compound, symmetry, system, theory, ΔEf [eV]
MoN, #194, "neutral point defect V_N, 32-atom supercell, N-rich conditions", LDA, 2.2